Simulation summary

PBEsol gives Sc5ZrIn4 (101) (P4/mmm, no. 123) (9.7 Å thick film) a density of states within about 0.2 eV of the Fermi level of 1.110 states/eV per atom.
HSE06 predicts that Y3CuZn2 (P4/mmm, no. 123) has a density of states within about 0.2 eV of the Fermi level of 0.626 states/eV per atom.
r²SCAN gives the (10-10) surface of Ta2NbP3 (R32) (6.6 Å film) (remark: doubtful: the average over energy may be far from the value at the Fermi level itself, and can even change the other way) a density of states within about 0.2 eV of the Fermi level of 0.336 states/eV per atom.
PBEsol gives YPt5Al2 (100) (I4/mmm, no. 139) (10.2 Å thick film) a density of states within about 0.2 eV of the Fermi level of 0.402 states/eV per atom.